{"formula": "delafossite CuAlO2", "sg": "R-3m", "case": "temperature: 600, doping: 21", "xc": "r2SCAN", "complexity factor Nv*K* for n-type doping of 10²¹ carriers/cm³ at 600 K": 1.5, "best-to-worst-axis S²σ ratio at 600 K, at the electron concentration that maximises the best-axis S²σ": 4.6, "Nv*K* at 600 K for a hole density of 10²¹ cm⁻³": 8.0, "p-type power factor anisotropy at 600 K (best-axis peak over worst-axis value at the same doping)": 5.7}
{"formula": "pyrite PtP2", "case": "temperature: 600, doping: 21", "xc": "r2SCAN", "complexity factor Nv*K* for n-type doping of 10²¹ carriers/cm³ at 600 K": 5.0, "best-to-worst-axis S²σ ratio at 600 K, at the electron concentration that maximises the best-axis S²σ": 1.0, "Nv*K* at 600 K for a hole density of 10²¹ cm⁻³": 8.6, "p-type power factor anisotropy at 600 K (best-axis peak over worst-axis value at the same doping)": 1.0}